Formula & Symmetry & Functional & Result \\
\hline
tetragonal Al2VNb & I4/mmm, #139 & DFT (r2SCAN) & Nb 4d orbital occupancy per atom 4.5; normalized first moment of the occupied Nb 4d projected density of states about EF -2.27 eV; V 3d orbital occupancy per atom 3.9; normalized first moment of the occupied V 3d projected density of states about EF -1.72 eV; Al 3p orbital occupancy per atom 2.3; normalized first moment of the occupied Al 3p projected density of states about EF -3.51 eV \\
Cu2InAlS4 & I-42m & DFT (r2SCAN) & Cu 3d orbital occupancy per atom 9.8; band center ε_3d − E_VBM of occupied Cu states -1.67 eV; In 5s orbital occupancy per atom 1.0; band center ε_5s − E_VBM of occupied In states -7.25 eV; In 5p orbital occupancy per atom 1.5; Al 3p orbital occupancy per atom 1.6 \\
tetragonal RuFeNb6 & I4/mmm, #139 & DFT (r2SCAN) & Nb 4d orbital occupancy per atom 4.2; normalized first moment of the occupied Nb 4d projected density of states about EF -2.15 eV; Fe 3d orbital occupancy per atom 6.7; normalized first moment of the occupied Fe 3d projected density of states about EF -2.36 eV; Ru 4d orbital occupancy per atom 7.2; normalized first moment of the occupied Ru 4d projected density of states about EF -3.04 eV \\
cubic RhCr4CuSe8 & F-43m, #216 & DFT (r2SCAN) & Cu 3d orbital occupancy per atom 9.7; normalized first moment of the occupied Cu 3d projected density of states about EF -2.27 eV; Cr 3d orbital occupancy per atom 4.8; normalized first moment of the occupied Cr 3d projected density of states about EF -2.35 eV; Rh 4d orbital occupancy per atom 8.1; normalized first moment of the occupied Rh 4d projected density of states about EF -2.39 eV \\
trigonal Mo6TlO17 & P-3m1, #164 & r2SCAN+U & Tl 6s orbital occupancy per atom 1.9; normalized first moment of the occupied Tl 6s projected density of states about EF -4.22 eV; Tl 6p orbital occupancy per atom 0.4; normalized first moment of the occupied Tl 6p projected density of states about EF -5.02 eV; Mo 4d orbital occupancy per atom 3.5; normalized first moment of the occupied Mo 4d projected density of states about EF -5.90 eV \\
orthorhombic NiZr3Si2 & Pnma, #62 & DFT (r2SCAN) & Zr 4d orbital occupancy per atom 3.1; normalized first moment of the occupied Zr 4d projected density of states about EF -1.99 eV; Ni 3d orbital occupancy per atom 8.8; normalized first moment of the occupied Ni 3d projected density of states about EF -2.47 eV; Si 3p orbital occupancy per atom 3.1; normalized first moment of the occupied Si 3p projected density of states about EF -2.86 eV \\
rhombohedral Fe9Ta2Y & R-3m, #166 & DFT (r2SCAN) & Y 4d orbital occupancy per atom 2.4; normalized first moment of the occupied Y 4d projected density of states about EF -2.47 eV; Ta 5d orbital occupancy per atom 4.0; normalized first moment of the occupied Ta 5d projected density of states about EF -2.68 eV; Fe 3d orbital occupancy per atom 6.8; normalized first moment of the occupied Fe 3d projected density of states about EF -2.53 eV \\
tetragonal AlNbHf10Sb4 & I422, #97 & DFT (r2SCAN) & Sb 5s orbital occupancy per atom 1.4; normalized first moment of the occupied Sb 5s projected density of states about EF -10.50 eV; Sb 5p orbital occupancy per atom 3.6; normalized first moment of the occupied Sb 5p projected density of states about EF -3.91 eV \\
orthorhombic Pt2Y7S2 & Imm2, #44 & DFT (r2SCAN) & Y 4d orbital occupancy per atom 2.0; normalized first moment of the occupied Y 4d projected density of states about EF -2.13 eV; Pt 5d orbital occupancy per atom 8.9; normalized first moment of the occupied Pt 5d projected density of states about EF -3.78 eV; S 3p orbital occupancy per atom 4.7; normalized first moment of the occupied S 3p projected density of states about EF -4.95 eV \\
orthorhombic Bi2GaLiCs2 & Ibam, #72 & r2SCAN+rVV10 & Cs 5p orbital occupancy per atom 5.9; band center ε_5p − E_VBM of occupied Cs states -9.79 eV; Ga 4s orbital occupancy per atom 1.2; band center ε_4s − E_VBM of occupied Ga states -6.00 eV; Ga 4p orbital occupancy per atom 1.9; Bi 6s orbital occupancy per atom 1.7 \\
orthorhombic AuCo2Y6 & Immm, #71 & DFT (r2SCAN) & Y 4d orbital occupancy per atom 2.1; normalized first moment of the occupied Y 4d projected density of states about EF -1.44 eV; Co 3d orbital occupancy per atom 7.9; normalized first moment of the occupied Co 3d projected density of states about EF -1.78 eV; Au 5d orbital occupancy per atom 9.5; normalized first moment of the occupied Au 5d projected density of states about EF -4.87 eV \\
monoclinic Sn5Ag6 & C2/c, #15 & DFT (r2SCAN) & Ag 4d orbital occupancy per atom 9.8; normalized first moment of the occupied Ag 4d projected density of states about EF -5.28 eV; Sn 5s orbital occupancy per atom 1.7; normalized first moment of the occupied Sn 5s projected density of states about EF -7.07 eV; Sn 5p orbital occupancy per atom 2.7; normalized first moment of the occupied Sn 5p projected density of states about EF -2.93 eV \\
monoclinic TiCaCsCl6 & C2, #5 & r2SCAN+U+rVV10 & Cs 5p orbital occupancy per atom 6.0; band center ε_5p − E_VBM of occupied Cs states -7.50 eV; Ti 3d orbital occupancy per atom 2.4; band center ε_3d − E_VBM of occupied Ti states -2.54 eV; Cl 3p orbital occupancy per atom 5.6; band center ε_3p − E_VBM of occupied Cl states -2.94 eV \\
cubic Cu4NiYb & F-43m, #216 & DFT (r2SCAN) & Cu 3d orbital occupancy per atom 9.7; normalized first moment of the occupied Cu 3d projected density of states about EF -3.27 eV \\
triclinic Pb2Ba3SbO9 & P-1, #2 & DFT (r2SCAN) & Sb 5s orbital occupancy per atom 0.7; normalized first moment of the occupied Sb 5s projected density of states about EF -9.09 eV; Sb 5p orbital occupancy per atom 1.1; normalized first moment of the occupied Sb 5p projected density of states about EF -5.70 eV; O 2p orbital occupancy per atom 5.1; normalized first moment of the occupied O 2p projected density of states about EF -3.29 eV \\
Cs2K12Se7 & P-6 & r2SCAN+rVV10 & Cs 5p orbital occupancy per atom 6.0; band center ε_5p − E_VBM of occupied Cs states -8.57 eV; K 3p orbital occupancy per atom 6.0; band center ε_3p − E_VBM of occupied K states -13.50 eV; Se 4p orbital occupancy per atom 5.4; band center ε_4p − E_VBM of occupied Se states -0.49 eV \\
triclinic C5H18B9N & P-1, #2 & r2SCAN+rVV10 & N 2p orbital occupancy per atom 3.5; band center ε_2p − E_VBM of occupied N states -6.59 eV \\
tetragonal Bi2NiSc4 & I4/mcm, #140 & DFT (r2SCAN) & Sc 3d orbital occupancy per atom 1.8; normalized first moment of the occupied Sc 3d projected density of states about EF -1.60 eV; Ni 3d orbital occupancy per atom 8.7; normalized first moment of the occupied Ni 3d projected density of states about EF -2.37 eV; Bi 6s orbital occupancy per atom 1.7; normalized first moment of the occupied Bi 6s projected density of states about EF -10.88 eV \\
tetragonal Ga2Ni5Ti & I4/mmm, #139 & DFT (r2SCAN) & Ga 4p orbital occupancy per atom 2.5; normalized first moment of the occupied Ga 4p projected density of states about EF -4.87 eV \\
hexagonal SnNiDy & P-62m, #189 & DFT (r2SCAN) & Sn 5p orbital occupancy per atom 3.0; normalized first moment of the occupied Sn 5p projected density of states about EF -2.95 eV \\
cubic SnIn3Pd4 & Im-3m, #229 & DFT (r2SCAN) & Sn 5s orbital occupancy per atom 1.3; normalized first moment of the occupied Sn 5s projected density of states about EF -8.12 eV; Sn 5p orbital occupancy per atom 2.6; normalized first moment of the occupied Sn 5p projected density of states about EF -4.01 eV \\
tetragonal Sn5MnCo4Cu10S20 & I-4, #82 & DFT (r2SCAN) & Sn 5s orbital occupancy per atom 1.3; band center ε_5s − E_VBM of occupied Sn states -8.83 eV; Sn 5p orbital occupancy per atom 2.0; S 3p orbital occupancy per atom 4.8; band center ε_3p − E_VBM of occupied S states -4.05 eV \\
tetragonal Zn4BaGe3 & P4/mmm, #123 & DFT (r2SCAN) & Ba 5p orbital occupancy per atom 6.0; normalized first moment of the occupied Ba 5p projected density of states about EF -13.65 eV; Zn 3d orbital occupancy per atom 10; normalized first moment of the occupied Zn 3d projected density of states about EF -7.65 eV; Ge 4s orbital occupancy per atom 1.7; normalized first moment of the occupied Ge 4s projected density of states about EF -8.78 eV \\
orthorhombic Ru2LaB6 & Immm, #71 & DFT (r2SCAN) & B 2p orbital occupancy per atom 2.4; normalized first moment of the occupied B 2p projected density of states about EF -5.06 eV \\
orthorhombic HfCa2S4 & Pbam, #55 & DFT (r2SCAN) & Hf 5d orbital occupancy per atom 2.5; S 3p orbital occupancy per atom 5.1; band center ε_3p − E_VBM of occupied S states -2.11 eV \\
monoclinic Pd4TiHf2As4 & Pm, #6 & DFT (r2SCAN) & As 4s orbital occupancy per atom 1.5; normalized first moment of the occupied As 4s projected density of states about EF -12.12 eV; As 4p orbital occupancy per atom 3.7; normalized first moment of the occupied As 4p projected density of states about EF -4.21 eV \\
orthorhombic ordered TaTe0.5S1.5 & Imm2, #44 & r2SCAN+rVV10 & Ta 5d orbital occupancy per atom 3.9; Te 5s orbital occupancy per atom 1.8; normalized first moment of the occupied Te 5s projected density of states about EF -11.06 eV; Te 5p orbital occupancy per atom 4.0; normalized first moment of the occupied Te 5p projected density of states about EF -2.76 eV; S 3p orbital occupancy per atom 4.4 \\
monoclinic NiMo & P2_1/m, #11 & DFT (r2SCAN) & Mo 4d orbital occupancy per atom 5.3; normalized first moment of the occupied Mo 4d projected density of states about EF -2.83 eV; Ni 3d orbital occupancy per atom 8.8; normalized first moment of the occupied Ni 3d projected density of states about EF -2.24 eV \\
monoclinic Pt2RhRuLa8 & P2/m, #10 & DFT (r2SCAN) & La 5d orbital occupancy per atom 2.1; normalized first moment of the occupied La 5d projected density of states about EF -1.80 eV; La 4f orbital occupancy per atom 0.2; normalized first moment of the occupied La 4f projected density of states about EF -2.16 eV; Ru 4d orbital occupancy per atom 7.4; normalized first moment of the occupied Ru 4d projected density of states about EF -2.17 eV \\
tetragonal PdAgTl2Cl6 & I4/m, #87 & r2SCAN+rVV10 & Tl 6s orbital occupancy per atom 2.0; normalized first moment of the occupied Tl 6s projected density of states about EF -4.05 eV; Tl 6p orbital occupancy per atom 0.7; Ag 4d orbital occupancy per atom 9.7; normalized first moment of the occupied Ag 4d projected density of states about EF -3.58 eV; Pd 4d orbital occupancy per atom 8.6 \\
monoclinic C13H13N3O & Pc, #7 & r2SCAN+rVV10 & C 2p orbital occupancy per atom 2.8; band center ε_2p − E_VBM of occupied C states -5.22 eV; H 1s orbital occupancy per atom 0.7; band center ε_1s − E_VBM of occupied H states -6.25 eV; O 2p orbital occupancy per atom 4.7; band center ε_2p − E_VBM of occupied O states -3.42 eV \\
rhombohedral ordered HgTe0.75S0.25 & R3m, #160 & r2SCAN+rVV10 & Hg 5d orbital occupancy per atom 10; normalized first moment of the occupied Hg 5d projected density of states about EF -7.12 eV; Te 5s orbital occupancy per atom 1.9; normalized first moment of the occupied Te 5s projected density of states about EF -11.43 eV; Te 5p orbital occupancy per atom 4.8; normalized first moment of the occupied Te 5p projected density of states about EF -2.58 eV \\